First-principles data

r²SCAN+SOC run on V4W3 (I4/mmm), (101) surface, 9.1 Å film finished: average DOS within approximately ±0.2 eV of the Fermi level = 0.995 states/eV per atom
r²SCAN run on Ni3RhSi2 (Pmc21, No. 26), (110)-oriented surface, film 9.6 angstroms in thickness finished: average DOS within approximately ±0.2 eV of the Fermi level = 0.519 states/eV per atom
rev-vdW-DF2 run on YSi2, film, in (10-11) orientation,, thickness t ≈ 8 Å (remark: doubtful) finished: average DOS within approximately ±0.2 eV of the Fermi level = 0.342 states/eV per atom
HISS run on SnAg4Se5 (I4/m, No. 87), (001)-oriented surface, film 8.2 angstroms in thickness finished: average DOS within approximately ±0.2 eV of the Fermi level = 0.472 states/eV per atom
HSE06 run on Ga2CuTi6 (P-62m, No. 189), (10-10)-oriented surface, film 12.6 angstroms in thickness finished: average DOS within approximately ±0.2 eV of the Fermi level = 0.750 states/eV per atom
vdW-DF-cx run on Al3Ag (Pmmn, No. 59), (100)-oriented surface, film 4.4 angstroms in thickness finished: average DOS within approximately ±0.2 eV of the Fermi level = 0.422 states/eV per atom
r²SCAN+D3(BJ) run on HfNbIn (I4mm), (110) surface, 22.6 Å film finished: average DOS within approximately ±0.2 eV of the Fermi level = 1.157 states/eV per atom
HSE06 run on Al4Ni2RhIr (P4/mmm, No. 123), (110)-oriented surface, film 6.2 angstroms in thickness (remark: doubtful) finished: average DOS within approximately ±0.2 eV of the Fermi level = 0.347 states/eV per atom